Calculated properties

We ran GGA-PBEsol on Ru<sub>4</sub>NiCu<sub>3</sub>Al<sub>8</sub> (Amm2) and found that its density of states within about 0.4 eV of the Fermi level is 0.354 states/eV per atom.
We ran r2SCAN+D4 on BaAlAsPO<sub>8</sub> (P3m1) (+3.6% shear, axes [1-100] and [0001]) and found that its density of states within about 0.4 eV of the Fermi level is 0.521 states/eV per atom.
When ZrTaV4 (Cm) is calculated with r²SCAN, the density of states within about 0.4 eV of the Fermi level is 1.501 states/eV per atom.
When Hf<sub>2</sub>TaCo<sub>9</sub> (R-3m) ((0001) plane strained biaxially by +2.25%, remaining dimensions unchanged) is calculated with rMS-RPBEl, the density of states within about 0.4 eV of the Fermi level is 1.423 states/eV per atom.
When La<sub>2</sub>CoIr<sub>3</sub>B<sub>4</sub>C<sub>2</sub> (P4<sub>2</sub>/mcm) is calculated with r²SCAN, the density of states within about 0.4 eV of the Fermi level is 0.529 states/eV per atom and the energy relative to the C222 order is -0.694 meV/atom.
When Mn4Pd8MgGaBi2 (C2/m) is calculated with HSE, the density of states within about 0.4 eV of the Fermi level is 0.275 states/eV per atom, the spin polarisation near the Fermi level is -7.27 % and the largest spin moment on one atom is 4.506 μB.
When BaSr<sub>2</sub>RuSb<sub>2</sub>O<sub>6</sub> (P3m1) ((0001) biaxial strain, ε = +3%) is calculated with GGA-PBEsol, the density of states within about 0.4 eV of the Fermi level is 0.398 states/eV per atom, the energy relative to the unstrained cell is 16.49 meV/atom and the mean in-plane stress, positive in tension is 5.463 GPa.
We ran GGA-PBEsol on BaScP2O8 (P-3m1) and found that its density of states within about 0.4 eV of the Fermi level is 0.659 states/eV per atom.